Calculated properties

According to HSE06, Sc2InN in P63/mmc has a theoretical E_gap of 0.0 eV. According to HSE06, monoclinic O6 Pb2 Sb1 Y1 in C2/c has a theoretical E_gap of 4.0 eV.